DFT results

crystal, case, method, remark, "lowest resonant phonon-scattering frequency (sharp or broad, from the scattering phase shifts) [THz]"
cubic boron nitride, "C-on-B substitution (C_B), neutral, 1 unpaired electron", HSE06 (partly with r2SCAN force constants) + T-matrix, not checked against measurements; leaves out scattering by the defect's spin or reorientation, 24